First-principles data

compound	system	theory	remark	result
Ag at the Σ13 (320)[001] symmetric tilt grain boundary in fcc Cu	one solute per 0.69 nm² of boundary area	RPBE	only its sign in r2SCAN was checked against measurements	Rice-Wang embrittlement energy per solute atom, signed negative for embrittlers and positive for cohesion enhancers, solute not redistributed after cleavage -0.12 eV
near-interface regular Hf–O bond, a-HfO$_{2}$ on a-InGaZnO$_{4}$	1.5 Å into the amorphous HfO2 from interface 2, total charge 0, reaction: Hf-O + H2 → Hf-H + H-O	r²SCAN	one path at one site in one model; more than one step, with one saddle converged; not checked against measurements	ΔE$_{TS}$ vs. neutral site + H$_{2}$(g) 2.27 eV